[r²SCAN] calcium iridium zinc boride (CaIr4ZnB4) (F222, #22): magnetic moment per atom = 0.00 Bohr magnetons per atom
[r²SCAN] Os2Rh2Ir intermetallic (R-3m, #166): magnetic moment per atom = 0.00 Bohr magnetons per atom